Computed values

HSE06-D3(BJ)//r²SCAN+rVV10 gives the reaction NH3 → NH2* + H* (dissociative adsorption) on InAs(110) surface without adsorbates (periodic surface cell, 1.57 nm²) (remark: r2SCAN+rVV10 missed its lab check on barriers) an activation energy from the adsorbed state of 2.23 eV, a relative energy of the transition state (zero = separated reactants) of 1.07 eV and a reverse reaction barrier of 0.49 eV. r²SCAN+rVV10 gives a Si₂Ge≡Ge• centre near the SiO₂/relaxed Si₀.₇₅Ge₀.₂₅(001) interface (1.4 Å into the Si0.75Ge0.25 from interface 1, total charge 0, reaction: Ge• + H2O → Ge-OH + H) (remark: one path at one site in one model; the released atom ends up bonded, not free; the products have a lower arrangement; not checked against measurements) a ΔE_rxn of 0.80 eV. HISS gives an N vacancy near the interface of SiO2 on Si3N4 (model 2) (a-Si₃N₄, 6.3 Å from interface 2, 3-Si-bonded site, EF at a-Si₃N₄ VBM, chemical potential from the N₂ molecule) (remark: one site in one model; not checked against measurements) a formation energy of the +2 charge state of -0.07 eV, a formation energy of the +1 charge state of 1.40 eV, a formation energy of the 0 charge state of 3.36 eV and a formation energy of the -1 charge state of 6.61 eV. PBE0-D3(BJ)//ωB97X-D3(BJ) gives the metathesis reaction NbBr₅ + SiH₂I₂ → NbBr₄I + SiH₂BrI in the gas phase (remark: not checked against measurements) an activation enthalpy at 298 K relative to the separated reactants on the singlet surface of 52.9 kJ/mol.